At the r2SCAN+U level, Cs₂Co₂O₅ (cesium cobalt oxide) (space group Cmc2₁) shows a highest magnetic moment on any atom of 2.77 μB, a μ0M of 0.00 T and an energetic preference for ferromagnetism over the lowest-lying alternative ordering of -446 meV per magnetic atom.
At the r2SCAN+rVV10 level, BaMnON (space group P3₁) shows a net spin moment of 0.00 μ_B/atom.
According to r2SCAN+U, SrY₂Fe₂O₇ (strontium yttrium iron oxide) (space group P4₂/mnm) has a highest magnetic moment on any atom of 3.87 μB, a μ0M of 0.00 T and an energetic preference for ferromagnetism over the lowest-lying alternative ordering of -264 meV per magnetic atom.
At the r2SCAN+U fit to orders, Monte Carlo level, RbFeO₂ (rubidium iron oxide) (space group I4̄2d) shows a T_N (fit to magnetic configurations) of 806 K.